Calculated properties

| compound | space group | method | effective mass of electrons [mₑ] |
|---|---|---|---|
| SrAlInGe2O8 | P3 | HLE17 | 0.54 |
| Sr2SeBr2 | R-3m | PBEsol+D3(BJ)+SOC | 0.71 |